First-principles data

We ran rev-vdW-DF2 on NH2/RhAl(110), Al/Rh-terminated surface (1.01 nm² of surface per periodic cell) (remark: not checked against measurements; the surface itself rearranges; at best metastable in rev-vdW-DF2) and found that its E_form per adsorbate (mean, 14.8 nm⁻², reference states NH3(g), H2(g)) is 0.22 eV.
We ran RPBE//rev-vdW-DF2 on C adatom layer on the Si-terminated (111) face of C54-type TiSi2 (1.36 nm² of surface per periodic cell) (remark: not checked against measurements; the surface itself rearranges; at best metastable in rev-vdW-DF2; lies above a mixture of thinner and denser layers in rev-vdW-DF2) and found that its E_form per adsorbate (mean, 11.0 nm⁻², reference states CH4(g), H2(g)) is 2.46 eV.
When Al(CH3) adsorbed on Ru(10-15) (1.35 nm² of surface per periodic cell) is calculated with optB88-vdW//rev-vdW-DF2 (remark: not checked against measurements), the ΔEf per adsorbate at 0.7 nm^-2 vs. Al(s), CH4(g), H2(g), mean is -1.75 eV, the ΔEf per adsorbate at 3.0 nm^-2 vs. Al(s), CH4(g), H2(g), mean is -1.63 eV, the ΔEf per adsorbate at 4.4 nm^-2 vs. Al(s), CH4(g), H2(g), mean is -1.58 eV, the ΔEf per adsorbate at 8.9 nm^-2 vs. Al(s), CH4(g), H2(g), mean is -1.24 eV and the ΔEf per adsorbate at 11.8 nm^-2 vs. Al(s), CH4(g), H2(g), mean is -0.93 eV.
When HCOO adsorbed on Mo(321) (1.11 nm² of surface per periodic cell) is calculated with optB88-vdW//rev-vdW-DF2 (remark: at best metastable in rev-vdW-DF2; a forced packing, past saturation), the integral formation energy per adsorbate at 13.5 nm⁻² coverage, vs. H2O(g), CH4(g) and H2(g) is 1.10 eV.
We ran rev-vdW-DF2 on a layer of N adatoms on the Si-terminated (10-11) surface of hexagonal MoSi2 (1.07 nm² of surface per periodic cell) (remark: not checked against measurements) and found that its E_f per adsorbate at 0.9 nm⁻² (average, referenced to N2(g)) is -0.50 eV.
We ran RPBE//rev-vdW-DF2 on fluorine adatom layer on the NiSi(111) surface exposing both nickel and silicon (1.16 nm² of surface per periodic cell) (remark: not checked against measurements; the surface itself rearranges; at best metastable in rev-vdW-DF2; may be far too high, as forms that rebuild the surface were set aside) and found that its E_f per adsorbate at 14.7 nm⁻² (average, referenced to F2(g)) is -3.27 eV.
When F adlayer on CsCl-type RuSi (110) with a mixed Ru–Si termination (0.97 nm² of surface per periodic cell) is calculated with optB88-vdW//rev-vdW-DF2 (remark: not checked against measurements; the surface itself rearranges; at best metastable in rev-vdW-DF2), the E_f per adsorbate at 10.3 nm⁻² (average, referenced to F2(g)) is -3.47 eV.
When atomic fluorine adsorbed as a layer on Ir(111) (1.03 nm² of surface per periodic cell) is calculated with optB88-vdW//rev-vdW-DF2, the E_f per adsorbate at 13.6 nm⁻² (average, referenced to F2(g)) is -2.43 eV, the E_f per adsorbate at 15.5 nm⁻² (average, referenced to F2(g)) is -2.43 eV and the E_f per adsorbate at 17.4 nm⁻² (average, referenced to F2(g)) is -2.06 eV.
We ran optB88-vdW//rev-vdW-DF2 on the N(CH3)2 adlayer on the Si-terminated HfSi(210) surface (b < c < a) (1.07 nm² of surface per periodic cell) (remark: not checked against measurements) and found that its integral formation energy per adsorbate at 0.9 nm⁻² coverage, vs. CH4(g), NH3(g) and H2(g) is 0.87 eV, its integral formation energy per adsorbate at 1.9 nm⁻² coverage, vs. CH4(g), NH3(g) and H2(g) is 0.83 eV, its integral formation energy per adsorbate at 2.8 nm⁻² coverage, vs. CH4(g), NH3(g) and H2(g) is 0.84 eV, its integral formation energy per adsorbate at 3.7 nm⁻² coverage, vs. CH4(g), NH3(g) and H2(g) is 0.83 eV, its integral formation energy per adsorbate at 4.7 nm⁻² coverage, vs. CH4(g), NH3(g) and H2(g) is 0.95 eV and its integral formation energy per adsorbate at 5.6 nm⁻² coverage, vs. CH4(g), NH3(g) and H2(g) is 1.29 eV.
We ran r²SCAN+rVV10//rev-vdW-DF2 on P adatom overlayer on Al-terminated CuAl2(001) (θ phase) (1.46 nm² of surface per periodic cell) (remark: not checked against measurements) and found that its E_form per adsorbate (mean, 0.7 nm⁻², reference states PH3(g), H2(g)) is -1.51 eV.
When an adsorbed CH3C5H4 layer on rhodium (111) (1.57 nm² of surface per periodic cell) is calculated with r²SCAN+rVV10//rev-vdW-DF2 (remark: not checked against measurements; the slab's lower magnetic state isn't used), the E_form per adsorbate (mean, 0.6 nm⁻², reference states CH4(g), H2(g)) is 4.46 eV, the E_form per adsorbate (mean, 1.3 nm⁻², reference states CH4(g), H2(g)) is 4.53 eV, the E_form per adsorbate (mean, 1.9 nm⁻², reference states CH4(g), H2(g)) is 4.60 eV, the E_form per adsorbate (mean, 2.5 nm⁻², reference states CH4(g), H2(g)) is 4.67 eV and the E_form per adsorbate (mean, 3.2 nm⁻², reference states CH4(g), H2(g)) is 5.35 eV.
We ran rev-vdW-DF2 on carbon adatom layer on the NiAl(110) surface exposing both aluminum and nickel (0.94 nm² of surface per periodic cell) (remark: not checked against measurements; the surface itself rearranges; lies above a mixture of thinner and denser layers in rev-vdW-DF2) and found that its E_form per adsorbate (mean, 5.3 nm⁻², reference states CH4(g), H2(g)) is 2.65 eV.
We ran RPBE//rev-vdW-DF2 on atomic Si adlayer on Co/Si-terminated CoSi2(110) (1.21 nm² of surface per periodic cell) (remark: not checked against measurements; lies above a mixture of thinner and denser layers in rev-vdW-DF2) and found that its E_form per adsorbate (mean, 2.5 nm⁻², reference states SiH4(g), H2(g)) is -0.06 eV, its E_form per adsorbate (mean, 4.9 nm⁻², reference states SiH4(g), H2(g)) is -0.11 eV, its E_form per adsorbate (mean, 7.4 nm⁻², reference states SiH4(g), H2(g)) is -0.06 eV and its E_form per adsorbate (mean, 9.9 nm⁻², reference states SiH4(g), H2(g)) is -0.07 eV.
We ran RPBE//rev-vdW-DF2 on an adsorption layer of NH on the (10-11) facet of epsilon-phase TaN with nitrogen termination (1.12 nm² of surface per periodic cell) (remark: not checked against measurements; the surface itself rearranges) and found that its E_form per adsorbate (mean, 12.5 nm⁻², reference states NH3(g), H2(g)) is 0.56 eV.